Computed values

When bis(cyclopentadienyl)dihydridomolybdenum adsorbed on a full inhibitor layer of butanethiol (bound by BuSH → C4H9* + S* + ½ H2; 2.7 per nm²) on clean W(110) surface (1.48 nm² surface unit cell) is calculated with transition-state theory on optB88-vdW//r²SCAN+rVV10 (remark: not checked against measurements; with estimated vibrations), the Arrhenius activation energy of molecular desorption (250 °C) is 0.75 eV, the log10 of the rate constant of molecular desorption in s⁻¹ (150 °C) is 8.0, the log10 of the rate constant of molecular desorption in s⁻¹ (250 °C) is 9.8 and the log10 of the rate constant of molecular desorption in s⁻¹ (350 °C) is 10.9.
We ran transition-state theory on r²SCAN+rVV10 on tricarbonyl(trimethylenemethane)ruthenium adsorbed on a full inhibitor layer of trichloro(propyl)silane (bound by Si(nPr)Cl3 → SiC3H7Cl2* + Cl*; 1.7 per nm²), less one molecule per cell, on bare TiN(100) (1.78 nm² cell) (remark: not checked against measurements; its electronic state is in doubt; with estimated vibrations) and found that its Arrhenius activation energy of molecular desorption (250 °C) is 1.29 eV, its log10 of the prefactor of molecular desorption in s⁻¹ (250 °C) is 19.3, its log10 of the rate constant of molecular desorption in s⁻¹ (150 °C) is 4.0, its log10 of the rate constant of molecular desorption in s⁻¹ (250 °C) is 6.9 and its log10 of the rate constant of molecular desorption in s⁻¹ (350 °C) is 8.9.